Computed values

According to r2SCAN-D4//rev-vdW-DF2, the sublimation 1/2 Ba2(C9H19N4)4(s) → BaC18H38N8(g) (C9H19N4 has SMILES CC(=CC(C)=NN(C)C)[N-]N(C)C) (1 formula unit per primitive cell of the P-1 molecular crystal) (remark: the same calculation in rev-vdW-DF2 missed its lab check on differences between like compounds) has a vibrationless sublimation energy Δ_subE at 0 K of 178.3 kJ mol⁻¹ and a latent heat of sublimation at 298 K of 171.7 kJ mol⁻¹. At the PBE0-D4//rev-vdW-DF2 level, the sublimation 1/2 Sr2(iPr-guan)4(s) → SrC18H40N6(g) (molecular solid crystallizing in P-1, primitive cell containing 2 formula units) (remark: the same calculation in rev-vdW-DF2 missed its lab check on differences between like compounds) shows a vibrationless sublimation energy Δ_subE at 0 K of 184.4 kJ mol⁻¹ and a subl. enthalpy (298 K, ΔE_static − 2RT approximation) of 179.4 kJ mol⁻¹. At the r2SCAN+rVV10//rev-vdW-DF2 level, solid Cr(C11H12O)(CO)3 (C11H12O has SMILES C=C(C)C1Cc2ccccc2O1) (molecular crystal, space group P43212, 8 formula units per primitive cell) (remark: the same calculation in rev-vdW-DF2 missed its lab check on differences between like compounds) shows a vibrationless sublimation energy Δ_subE at 0 K of 130.8 kJ mol⁻¹ and a subl. enthalpy (298 K, ΔE_static − 2RT approximation) of 125.8 kJ mol⁻¹. According to PBE0-D4//rev-vdW-DF2, solid Dy(C5Me5)2(allyl) (molecular solid crystallizing in I-4, primitive cell containing 4 formula units) (remark: the same calculation in rev-vdW-DF2 missed its lab check on differences between like compounds) has a vibrationless sublimation energy Δ_subE at 0 K of 106.4 kJ mol⁻¹, a subl. enthalpy (298 K, ΔE_static − 2RT approximation) of 101.4 kJ mol⁻¹ and a D4 London dispersion contribution to the sublimation energy (no vibrations) of 121.6 kJ mol⁻¹.